DFT results

hybrid DFT (HSE06) predicts that migration of the Zr interstitial in germanium (Ge) (path: the lowest for long-range travel, charge +2) (remark: the same calculation in r2SCAN missed its lab check) has a migration volume (positive if pressure raises the barrier) of 12.6 Å^3, a dE_m/dε for in-plane biaxial strain, (001) plane (ε > 0 in tension) of -74 meV/%, a minimum strain derivative of the migration barrier over orientations, uniaxial stress along [110] (tensile strain positive) of -49 meV/% and a max. dE_m/dε over orientations (uniaxial stress ∥ [110], tensile ε > 0) of -23 meV/%.
DFT (PBEsol) gives migration of the Br interstitial in silicon (Si) (path: the lowest for long-range travel, charge +1) (remark: a change of spin could lower the barrier; a rival form or path lies close; the same calculation in r2SCAN missed its lab check) a migration volume (positive if pressure raises the barrier) of 2.7 Å^3, a dE_m/dε for in-plane biaxial strain, (001) plane (ε > 0 in tension, min. over orientations) of -67 meV/%, a highest slope of migration energy vs. tensile biaxial strain in the (001) plane among hop orientations of 78 meV/%, a minimum strain derivative of the migration barrier over orientations, uniaxial stress along [110] (tensile strain positive) of -31 meV/% and a max. dE_m/dε over orientations (uniaxial stress ∥ [110], tensile ε > 0) of 67 meV/%.
RPBE predicts that vacancy-mediated Mo diffusion on the Co sublattice in hcp cobalt (space group P63/mmc, no. 194) (path: the lowest for long-range travel) (remark: a rival form or path lies close; this method missed its lab check) has a migration volume (positive if pressure raises the barrier) of 2.5 Å^3, a dE_m/dε for in-plane biaxial strain, (001) plane (ε > 0 in tension) of -31 meV/%, a minimum strain derivative of the migration barrier over orientations, uniaxial stress along [100] (tensile strain positive) of -42 meV/% and a max. dE_m/dε over orientations (uniaxial stress ∥ [100], tensile ε > 0) of 47 meV/%.
hybrid DFT (HSE06) predicts that migration of the Cr interstitial in cubic diamond (carbon) (path: the lowest for long-range travel, charge 0) (remark: a rival form or path lies close; the same calculation in r2SCAN missed its lab check) has a migration volume (positive if pressure raises the barrier) of 0.8 Å^3, a dE_m/dε for in-plane biaxial strain, (001) plane (ε > 0 in tension, min. over orientations) of -125 meV/%, a highest slope of migration energy vs. tensile biaxial strain in the (001) plane among hop orientations of 55 meV/%, a minimum strain derivative of the migration barrier over orientations, uniaxial stress along [110] (tensile strain positive) of -127 meV/% and a max. dE_m/dε over orientations (uniaxial stress ∥ [110], tensile ε > 0) of 146 meV/%.
hybrid DFT (HSE06) predicts that migration of the Mn interstitial in ordered Hf0.5Zr0.5O2 (space group Pc, no. 7) (an ordered alloy, path: the lowest for long-range travel along one line, charge +3) (remark: a rival form or path lies close; not checked against measurements) has a migration volume (positive if pressure raises the barrier) of 2.8 Å^3.
DFT (r2SCAN) gives In migration by the vacancy mechanism in BN (space group F-43m) (path: the lowest for long-range travel, on B's site, paired with a vacancy of B, charge -3) (remark: a rival form or path lies close; not checked against measurements) a migration volume (positive if pressure raises the barrier) of 0.4 Å^3, a dE_m/dε for in-plane biaxial strain, (001) plane (ε > 0 in tension, min. over orientations) of -142 meV/%, a highest slope of migration energy vs. tensile biaxial strain in the (001) plane among hop orientations of 186 meV/%, a minimum strain derivative of the migration barrier over orientations, uniaxial stress along [110] (tensile strain positive) of -123 meV/% and a max. dE_m/dε over orientations (uniaxial stress ∥ [110], tensile ε > 0) of 127 meV/%.
DFT (r2SCAN) predicts that migration of the Ru interstitial in 4H-silicon carbide (path: the lowest for long-range travel within one plane, charge +2) (remark: a rival form or path lies close; not checked against measurements) has a migration volume (positive if pressure raises the barrier) of 5.8 Å^3, a dE_m/dε for in-plane biaxial strain, (001) plane (ε > 0 in tension) of -87 meV/%, a minimum strain derivative of the migration barrier over orientations, uniaxial stress along [100] (tensile strain positive) of -64 meV/% and a max. dE_m/dε over orientations (uniaxial stress ∥ [100], tensile ε > 0) of 10 meV/%.
DFT (PBEsol) gives vacancy-mediated N diffusion on the O sublattice in theta-aluminum oxide (path: the lowest for long-range travel along one line, charge +1) (remark: a rival form or path lies close; not checked against measurements) a migration volume (positive if pressure raises the barrier) of -3.9 Å^3, a dE_m/dε for in-plane biaxial strain, (001) plane (ε > 0 in tension) of 180 meV/% and a slope of the hopping barrier versus tensile strain for uniaxial loading along [100] of 257 meV/%.
DFT (r2SCAN) predicts that Co migration by the interstitial mechanism in bixbyite In2O3 (space group Ia-3) (path: the lowest for long-range travel, charge +2) (remark: a rival form or path lies close; not checked against measurements) has a migration volume (positive if pressure raises the barrier) of 6.0 Å^3.
RPBE predicts that migration of the H interstitial in alpha-titanium (space group P63/mmc, no. 194) (path: the lowest for long-range travel) (remark: a rival form or path lies close; the same calculation in PBEsol missed its lab check) has a migration volume (positive if pressure raises the barrier) of 2.2 Å^3, a dE_m/dε for in-plane biaxial strain, (001) plane (ε > 0 in tension) of -7 meV/%, a minimum strain derivative of the migration barrier over orientations, uniaxial stress along [100] (tensile strain positive) of -8 meV/% and a max. dE_m/dε over orientations (uniaxial stress ∥ [100], tensile ε > 0) of 9 meV/%.
DFT (PBEsol) predicts that vacancy-mediated Cu diffusion on the Al sublattice in aluminum (Al) (path: the lowest for long-range travel) (remark: a rival form or path lies close; this method missed its lab check) has a migration volume (positive if pressure raises the barrier) of 4.3 Å^3, a dE_m/dε for in-plane biaxial strain, (111) plane (ε > 0 in tension, min. over orientations) of -41 meV/%, a highest slope of migration energy vs. tensile biaxial strain in the (111) plane among hop orientations of -8 meV/%, a minimum strain derivative of the migration barrier over orientations, uniaxial stress along [100] (tensile strain positive) of -32 meV/% and a max. dE_m/dε over orientations (uniaxial stress ∥ [100], tensile ε > 0) of 6 meV/%.
DFT (r2SCAN) predicts that vacancy-mediated vanadium diffusion on the Ru sublattice in ruthenium metal (Ru) (path: the lowest for long-range travel) (remark: a rival form or path lies close; the same calculation in PBEsol missed its lab check) has a migration volume (positive if pressure raises the barrier) of 2.1 Å^3, a dE_m/dε for in-plane biaxial strain, (001) plane (ε > 0 in tension) of -69 meV/%, a minimum strain derivative of the migration barrier over orientations, uniaxial stress along [100] (tensile strain positive) of -59 meV/% and a max. dE_m/dε over orientations (uniaxial stress ∥ [100], tensile ε > 0) of 19 meV/%.